Calculations on CoNi2Ge6 (I4/mmm) with MS2 yield a volume of 14.8 Å³ per atom.
With PET-OMat-S (machine-learned potential), we obtain for Hf2ZrNbO8 (Pmm2) (+1.6% biaxial strain in the (001) plane) a volume of 11.5 Å³ per atom.
With HSE06@PBE, we obtain for WMo₃Se₃Te₅ (P3m1, no. 156) ([11̄00], [0001] shear strain component = +3.38%) a calculated band gap of 1.00 eV.
With GW (G0W0@PBE), we obtain for YSc₂InN₄ (P4mm, no. 99) (at 5 gigapascals) a calculated band gap of 1.15 eV.
With PBEsol0, we obtain for Cd₄Hg₂S₃Se₃ (P3m1, no. 156) a calculated smallest direct gap of 1.459 eV.
Calculations on AgCu₂Sb (F4̄3m, no. 216) (at 2 gigapascals) with DFT-PBEsol yield a density of states within about 0.2 eV of the Fermi level of 0.332 states/eV per atom and a mean Fermi velocity of 6.269 10⁵ m/s.
Calculations on In₆P₃As₂Sb (P4̄m2, no. 115) (at 2 gigapascals) with DFT-PBEsol yield a volume of 26.7 Å³ per atom.
With DFT (LDA), we obtain for GeSi₂N₄ (R3m, no. 160) (at 16 gigapascals) a hole mass (harmonic mean over directions) of 0.856 m_e.
With PET-OMAD-S+D3(BJ) (machine-learned potential), we obtain for ordered AlP₀.₅Sb₀.₅ (P3m1, no. 156) (-1.5% uniaxial deformation along [112̄0], cell otherwise fixed) (remark: without LO-TO splitting) a highest zone-center phonon of 422 cm⁻¹.
With Stillinger-Weber (force field), we obtain for Hg₃STe₂ (I4̄m2, no. 119) a shear modulus (Hill average) of 16.18 GPa, a Young's modulus (Hill average) of 43.71 GPa, an elastic constant C11 of 70.89 GPa, an elastic constant C12 of 33.68 GPa, an elastic constant C13 of 41.24 GPa and an elastic constant C33 of 65.19 GPa.
Calculations on Cs2NaF3 (P-3m1) with PET-MAD-S 1.6 (machine-learned potential) yield a lowest optical phonon at the zone centre (negative if imaginary) of 46.86 cm⁻¹.
With DFT (LDA), we obtain for wurtzite boron arsenide (P6₃mc, no. 186) an electron effective mass of 0.32 electron masses.